HSE06 gives the Pb3Sn2Se4Te(11-20) surface in R3m, no. 160 (slab thickness = 6.5 Å) a surface energy of 0.35 J/m2. r2SCAN+D4 gives a neutral O-site vacancy (site 8 of 12) in CdGa5Al5O16 in Cm, no. 8 (27-atom supercell, referenced to the pure elements) a formation energy of 5.58 eV. BLYP gives Co3Ni in I4/mmm, no. 139 a magnetic moment of 1.37 μB/atom. LDA gives the Ca3Cu2Al7(100) surface in C2/m, no. 12 (slab thickness = 9.0 Å) a work function of 3.63 eV. r2SCAN predicts that the TaRh(001) surface in P2/m, no. 10 (slab thickness = 11.3 Å) has a mean distance to the nearest neighbour of 2.651 Å, a distance between the film's outermost nuclei of 9.206 Å and a shortest distance between two atoms of 2.628 Å. HSE06 gives the ZrMoN(100) surface in P4/nmm, no. 129 (slab thickness = 4.8 Å) a work function of 3.35 eV. rVV10 predicts that Pt substituting for Pd (site 4 of 4) in Sc2Pd9Te in P4/mmm (11.1% Pt) has a density of states within about 0.4 eV of the Fermi level of 0.708 states/eV per atom. PBEsol gives an Au dopant on a W site in hexagonal WC in P-6m2, no. 187 (1-in-18 replacement) a density of states within about 0.4 eV of the Fermi level of 0.221 states/eV per atom. rVV10 predicts that a neutral Se-site vacancy (site 6 of 7) in V2Pt2SSe7 in Pm, no. 6 (24-atom simulation cell) has a density of states within about 0.4 eV of the Fermi level of 0.438 states/eV per atom, a spin polarisation near the Fermi level of 36.33 %, a net spin moment of the cell of 1.991 μB and a largest spin moment on one atom of 1.005 μB. PBEsol+DMFT predicts that a N dopant on a S site (next to 2 Hf and 1 V) in Hf2ZrVS8 in P2/m, no. 10 (1-in-16 replacement) has a largest lasting moment of a d shell in the paramagnet of 0.988 μB and a largest instantaneous moment of a d shell of 1.895 μB. r2SCAN gives the BaCaTe4(100) surface in P4/nbm, no. 125 (slab thickness = 6.9 Å) an electron affinity of 3.75 eV. r2SCAN predicts that RhAu8 in I4/mmm, no. 139 has a lattice constant a of 8.632 Å, a lattice constant c of 4.136 Å, a density of 18.09 g/cm³, a mean distance to the nearest neighbour of 2.842 Å and a mean distance from Au to its 12 nearest neighbours of 2.896 Å. HSE06 predicts that the (001) surface of K4InBr5 in I4/m (6.5 Å film) has a mean distance to the nearest neighbour of 3.220 Å, a distance between the film's outermost nuclei of 3.462 Å and a shortest distance between two atoms of 3.069 Å. BLYP gives Ir8Rh2Co in C2/m, no. 12 a computed band gap of 0.00 eV. rSCAN gives a neutral Hf-on-Nb antisite in Hf3NbC2Si2 in P3m1, no. 156 (32-atom simulation cell) a density of states within about 0.4 eV of the Fermi level of 0.372 states/eV per atom. r2SCAN gives an In dopant on a Sn site in La2Pt3Sn in P63/mmc, no. 194 (1-in-6 replacement) a lattice constant a of 4.546 Å, a lattice constant c of 16.28 Å, a mean distance from the doped site to its 3 nearest neighbours of 2.620 Å and a change in volume per atom of -0.084 %.